Task: estimate the MACE-MPA-0 (machine-learned potential) result for TiMnPtAl (F-43m).
Answer: modulus of rigidity (Hill average) 67.06 GPa, Hill-averaged Young's modulus 175.7 GPa, elastic modulus C11 198.3 GPa, elastic modulus C12 132.4 GPa, elastic modulus C44 107.6 GPa and Hill-averaged Poisson ratio 0.310

Q: What does PBEsol give for monoclinic AlGa3P2NAs (Pm)?
A: The modulus of rigidity (Hill average) is 49.49 GPa, the Hill-averaged Young's modulus is 125.7 GPa, the alloy formation enthalpy from the Pm parent compounds Ga3AlP3As and Ga3AlN3As is 104.0 meV/atom, the Hill-averaged Poisson ratio is 0.270, the empirically estimated Vickers hardness is 7.472 GPa and the longitudinal sound speed in the polycrystalline material is 5.979 km s⁻¹.

Q: What does MACE-MPA-0 (machine-learned potential) give for rhombohedral GeCr2VS6 (R3)?
A: The modulus of rigidity (Hill average) is 39.67 GPa, the Hill-averaged Young's modulus is 100.3 GPa, the elastic modulus C11 is 126.5 GPa, the elastic modulus C12 is 46.54 GPa, the elastic modulus C13 is 48.41 GPa and the elastic modulus C33 is 102.3 GPa.

Q: What does SevenNet-l3i5 (machine-learned potential) give for YInIr2O7 (Imma)?
A: The modulus of rigidity (Hill average) is 78.39 GPa, the Hill-averaged Young's modulus is 206.8 GPa, the highest Γ-point phonon frequency of the simulation cell is 653.0 1/cm, the alloy formation enthalpy from the Fd-3m parent compounds Y2Ir2O7 and In2Ir2O7 is 3.977 meV/atom, the Hill-averaged Poisson ratio is 0.319 and the longitudinal sound speed in the polycrystalline material is 5.796 km s⁻¹.

Task: estimate the PET-MAD-S 1.6 (machine-learned potential) result for monoclinic Al2Zn3Si3N8 (Pm).
Answer: modulus of rigidity (Hill average) 88.42 GPa, Hill-averaged Young's modulus 226.4 GPa and Hill-averaged Poisson ratio 0.280

Task: estimate the SOGGA11 result for orthorhombic Cd2Mg2S3Se (Pmmm).
Answer: modulus of rigidity (Hill average) 41.77 GPa, Hill-averaged Young's modulus 106.4 GPa, Hill-averaged Poisson ratio 0.273, longitudinal sound speed in the polycrystalline material 5.345 km s⁻¹, isotropic aggregate VS 2.986 km s⁻¹ and Debye temperature (elastic) 365.4 K

Q: What does PET-OMAD-S (machine-learned potential) give for orthorhombic AlScN2 (Pmc2_1)?
A: The modulus of rigidity (Hill average) is 57.87 GPa, the Hill-averaged Young's modulus is 152.3 GPa, the Hill-averaged Poisson ratio is 0.316, the longitudinal sound speed in the polycrystalline material is 7.734 km s⁻¹, the isotropic aggregate VS is 4.016 km s⁻¹ and the Debye temperature (elastic) is 591.8 K.

Q: What does MACE-MPA-0 (machine-learned potential) give for tetragonal Pt2CoFe2Mn (P4mm)?
A: The modulus of rigidity (Hill average) is 83.86 GPa, the Hill-averaged Young's modulus is 212.9 GPa, the elastic modulus C11 is 294.2 GPa, the elastic modulus C12 is 49.29 GPa, the elastic modulus C13 is 125.6 GPa and the elastic modulus C33 is 196.8 GPa.

Task: estimate the MACE-MPA-0 (machine-learned potential) result for Ca6TaO8 (Fm-3m).
Answer: modulus of rigidity (Hill average) 62.26 GPa, Hill-averaged Young's modulus 149.9 GPa, elastic modulus C11 154.8 GPa, elastic modulus C12 49.00 GPa, elastic modulus C44 69.41 GPa and Hill-averaged Poisson ratio 0.204

Task: estimate the PBEsol result for triclinic Bi2Cs2O5 (P1) (remark: doubtful: a reported test of magnetic order or of stability may not show what is said of it).
Answer: modulus of rigidity (Hill average) 9.67 GPa and Hill-averaged Young's modulus 25.70 GPa

Q: What does r2SCAN give for cubic WS3 (tungsten trisulfide) (Pm-3m)?
A: The modulus of rigidity (Hill average) is 45.07 GPa, the Hill-averaged Young's modulus is 117.9 GPa, the elastic modulus C11 is 229.5 GPa, the elastic modulus C12 is 38.69 GPa, the elastic modulus C44 is 25.83 GPa and the Hill-averaged Poisson ratio is 0.308.

Q: What does SevenNet-0 (machine-learned potential) give for triclinic CoFe5 (P-1)?
A: The modulus of rigidity (Hill average) is 38.69 GPa, the Hill-averaged Young's modulus is 105.9 GPa, the Hill-averaged Poisson ratio is 0.369, the longitudinal sound speed in the polycrystalline material is 4.773 km s⁻¹, the isotropic aggregate VS is 2.175 km s⁻¹ and the Debye temperature (elastic) is 323.9 K.

Q: What does PET-MAD-S 1.6 (machine-learned potential) give for tetragonal ZrSc3Mg2 (P4/mmm)?
A: The modulus of rigidity (Hill average) is 23.31 GPa, the Hill-averaged Young's modulus is 60.79 GPa, the elastic modulus C11 is 91.56 GPa, the elastic modulus C12 is 15.04 GPa, the elastic modulus C13 is 47.01 GPa and the elastic modulus C33 is 63.76 GPa.

Task: estimate the PET-OMat-S (machine-learned potential) result for tetragonal CuRh5Fe4 (P4/mmm).
Answer: modulus of rigidity (Hill average) 65.06 GPa, Hill-averaged Young's modulus 174.0 GPa, elastic modulus C11 217.4 GPa, elastic modulus C12 166.8 GPa, elastic modulus C13 153.3 GPa and elastic modulus C33 221.4 GPa

Task: estimate the PBEsol result for Sn2Ge3Se4Te (Cm).
Answer: modulus of rigidity (Hill average) 25.90 GPa, Hill-averaged Young's modulus 64.65 GPa, Hill-averaged Poisson ratio 0.248, longitudinal sound speed in the polycrystalline material 3.576 km s⁻¹, isotropic aggregate VS 2.070 km s⁻¹ and Debye temperature (elastic) 234.9 K

Task: estimate the PET-OMat-S (machine-learned potential) result for tetragonal IrFeLaSi2 (I-4m2).
Answer: modulus of rigidity (Hill average) 80.88 GPa, Hill-averaged Young's modulus 199.4 GPa, elastic modulus C11 242.6 GPa, elastic modulus C12 96.58 GPa, elastic modulus C13 76.48 GPa and elastic modulus C33 162.9 GPa